NiBiF5 [C2/c] (spins up-up-down-down) was studied in HSE06 hybrid DFT, where its computed bandgap energy equals 5.40 eV.

La4SeS3O4 [Cm] (at p = 2 GPa) was studied in r2SCAN meta-GGA, where its longest Se–neighbour distance in the first coordination sphere equals 2.225 Å and its relative change in volume ΔV/V0 equals -2.096 %.

Within DFT-LDA, the lutetium indium carbide Lu3InC [Pm-3m] is found to have a ΔEf of -0.61 eV/atom.

GeSiC3 [Imm2] was studied in GFN1-xTB (tight binding), where its computed bandgap energy equals 0.00 eV.

Within r2SCAN meta-GGA, Ti2AlC MAX phase (ε_biax = +1.5% in the (10-10) plane) is found to have a density of states within about 0.2 eV of the Fermi energy of 0.328 states/eV per atom, an E_strained − E_unstrained of 6.570 meV/atom and a ⟨σ∥⟩ (tension positive) of 4.922 GPa.

Tl2VSCl5 [I4mm] was studied in BLYP, where its computed direct band gap equals 0.702 eV.

Nb2Ir2GaBi intermetallic [I-42d] was studied in vdW-DF2, where its average volume per atom equals 21.5 A^3/atom.

Ca4CoNi3Ga8 intermetallic [Cm] was studied in SevenNet-l3i5 (machine-learned potential), where its average volume per atom equals 18.3 A^3/atom.